First-principles data

Q: What does vdW-DF-C09 give for a neutral V$_\text{Zr}$ center in ZrNi$_{4}$Ag (No. 216) (24-atom host supercell, chemical potentials taken from the elemental phases) (remark: doubtful: it includes the strain energy of another functional's geometry)?
A: The formation energy is 5.91 eV.

Task: estimate the r²SCAN-L result for a neutral V$_\text{Ga}$ center (site 2 of 4) in AgIn$_{2}$Ga$_{9}$ (No. 123) (24-atom host supercell, chemical potentials taken from the elemental phases) (remark: doubtful: it includes the strain energy of another functional's geometry).
Answer: formation energy -0.31 eV

Task: estimate the HSE result for a neutral Ga$_\text{Hf}$ center (site 1 of 2) in Hf$_{2}$GaN (No. 160) (28-atom host supercell, chemical potentials taken from the elemental phases) (remark: doubtful: it includes the strain energy of another functional's geometry).
Answer: formation energy 2.95 eV

Task: estimate the rVV10 result for a neutral O vacancy in AsOF (Pna21) (24-atom cell, from the pure elements) (remark: doubtful: it relaxed to a cell whose proportions differ from the given one's by over 8%).
Answer: formation energy 3.18 eV

Q: What does HSE give for a neutral Zn$_\text{Zr}$ center in Zr$_{2}$Zn$_{3}$ (No. 127) (30-atom host supercell, Zr-rich regime) (remark: doubtful: it includes the strain energy of another functional's geometry)?
A: The formation energy is 2.03 eV.

Q: What does HSE give for a neutral V$_\text{In}$ center (site 2 of 2) in In$_{3}$AlP$_{3}$As (No. 8) (32-atom host supercell, chemical potentials taken from the elemental phases) (remark: doubtful: it includes the strain energy of another functional's geometry)?
A: The formation energy is 3.84 eV.

Q: What does GGA-PBEsol give for a neutral Ni-on-Ga antisite in La2Ni3Ga2 (P21/m) (28-atom cell, from the pure elements)?
A: The formation energy is 0.93 eV.

Task: estimate the HSE result for a neutral Zr vacancy (next to 3 Mg and 9 Zr) in Mg3Zr4 (P63/m) (28-atom cell, Zr-rich) (remark: doubtful: it includes the strain energy of another functional's geometry).
Answer: formation energy 2.66 eV

Q: What does SevenNet-l3i5 (machine-learned potential) give for a neutral Ta-on-Ir antisite in Ta7Ir (Pm-3) (32-atom cell, Ir-rich)?
A: The formation energy is 2.08 eV.

Q: What does PET-OMAD-S (machine-learned potential) give for a neutral Ga vacancy (13-fold site) in BaIr2PdGa4 (R-3m) (32-atom cell, from the pure elements)?
A: The formation energy is 1.94 eV.

Task: estimate the PET-OMat-S (machine-learned potential) result for a neutral Sc$_\text{Mg}$ center in Mg$_{3}$Sc$_{3}$Rh$_{2}$ (No. 189) (24-atom host supercell, chemical potentials taken from the elemental phases).
Answer: formation energy 0.21 eV

Task: estimate the WC result for a neutral V$_\text{Ba}$ center in BaCuSn (No. 194) (24-atom host supercell, chemical potentials taken from the elemental phases) (remark: doubtful: it includes the strain energy of another functional's geometry).
Answer: formation energy 4.03 eV

Task: estimate the mBEEF result for a neutral Au$_\text{Ni}$ center in Ca$_{2}$NiAuN (No. 123) (30-atom host supercell, chemical potentials taken from the elemental phases) (remark: doubtful: it includes the strain energy of another functional's geometry).
Answer: formation energy 0.77 eV

Q: What does PET-MAD-S 1.6 (machine-learned potential) give for a neutral V$_\text{Ge}$ center (next to 2 Ge and 2 Sn) in Sn$_{2}$Ge$_{3}$ (No. 80) (30-atom host supercell, Sn-rich regime)?
A: The formation energy is 1.63 eV.

Task: estimate the HSE result for a neutral Pd vacancy in a sheet of PdSeO3 (40-atom cell, from the pure elements) (remark: doubtful: it includes the strain energy of another functional's geometry).
Answer: formation energy 4.05 eV

Q: What does MACE-MPA-0 (machine-learned potential) give for a neutral Vac$_\text{C}$ center in LaV$_{2}$Si$_{2}$C (No. 123) (24-atom host supercell, chemical potentials taken from the elemental phases)?
A: The formation energy is 1.53 eV.